First-principles data

SnGa$_{3}$Pd$_{4}$La$_{2}$ in P-4m2 | r2SCAN | CIELAB lightness 82 | CIELAB a* 0.00 | b* 18 | CIELAB chroma C* 18
YPdGe3 in Cmmm | r2SCAN | CIELAB lightness 79 | CIELAB a* 1 | b* -1 | CIELAB chroma C* 2
Y$_{6}$P$_{3}$Se$_{2}$S in C2/m | r2SCAN | CIELAB lightness 44 | CIELAB a* -9 | b* -20 | CIELAB chroma C* 21
PtCr$_{4}$Mo in F-43m | r2SCAN | CIELAB lightness 84 | CIELAB a* 0.00 | b* 0.00 | CIELAB chroma C* 0.00
Ag4Zn15Al in P4/mmm | r2SCAN | CIELAB lightness 94 | CIELAB a* 0.00 | b* 5 | CIELAB chroma C* 5
Sn$_{3}$Ni$_{2}$Y$_{3}$ in Cmcm | r2SCAN | CIELAB lightness 73 | CIELAB a* 2 | b* 1 | CIELAB chroma C* 2
Au$_{2}$AgTa in R3m | r2SCAN | CIELAB lightness 87 | CIELAB a* 0.00 | b* 12 | CIELAB chroma C* 12
Sc$_{8}$CO$_{4}$N$_{3}$ in R-3m | r2SCAN | CIELAB lightness 46 | CIELAB a* 57 | b* 4 | CIELAB chroma C* 57
Sn$_{4}$ZnAu$_{3}$Ba$_{2}$ in P-4m2 | r2SCAN | CIELAB lightness 76 | CIELAB a* 2 | b* -1 | CIELAB chroma C* 2
LaY3Te4 in Cmmm | r2SCAN+rVV10 | CIELAB lightness 58 | CIELAB a* 17 | b* 34 | CIELAB chroma C* 38
Al$_{3}$Ag$_{4}$MgSr$_{2}$ in P-4m2 | r2SCAN | CIELAB lightness 88 | CIELAB a* 1 | b* 5 | CIELAB chroma C* 6
Hf3ZrZn2 in P4/mmm | r2SCAN | CIELAB lightness 78 | CIELAB a* 1 | b* 1 | CIELAB chroma C* 1
AlHf$_{2}$Ge$_{4}$ in P-4m2 | r2SCAN | CIELAB lightness 78 | CIELAB a* 2 | b* 0.00 | CIELAB chroma C* 2
InPd$_{4}$La$_{2}$Ge$_{3}$ in P-4m2 | r2SCAN | CIELAB lightness 76 | CIELAB a* -2 | b* 12 | CIELAB chroma C* 12
Al$_{2}$InMg$_{8}$ in Imm2 | r2SCAN | CIELAB lightness 93 | CIELAB a* -1 | b* -1 | CIELAB chroma C* 1
Bi$_{4}$In$_{3}$Mg$_{4}$ in Immm | r2SCAN+rVV10 | CIELAB lightness 82 | CIELAB a* 1 | b* -2 | CIELAB chroma C* 2
SrAg2Zn2 in I4/mmm | r2SCAN | CIELAB lightness 91 | CIELAB a* -1 | b* 1 | CIELAB chroma C* 2
Ca3Ag2Au in P4/mmm | r2SCAN | CIELAB lightness 81 | CIELAB a* 3 | b* 9 | CIELAB chroma C* 9
Sc6Pt5Ga in P2/m | r2SCAN | CIELAB lightness 72 | CIELAB a* 6 | b* 22 | CIELAB chroma C* 23
Mg4Ag3Al in P4/mmm | r2SCAN | CIELAB lightness 93 | CIELAB a* -1 | b* 2 | CIELAB chroma C* 2
TiCoCuIn in F-43m | r2SCAN | CIELAB lightness 72 | CIELAB a* -1 | b* 1 | CIELAB chroma C* 1
Zn$_{4}$Ni$_{5}$Mn in P4/mmm | r2SCAN | CIELAB lightness 79 | CIELAB a* -1 | b* 11 | CIELAB chroma C* 11
CuMn5S8 in F-43m | r2SCAN | CIELAB lightness 63 | CIELAB a* 5 | b* -4 | CIELAB chroma C* 6
CsCl-type thorium monotelluride | r2SCAN+rVV10 | CIELAB lightness 67 | CIELAB a* 2 | b* 14 | CIELAB chroma C* 14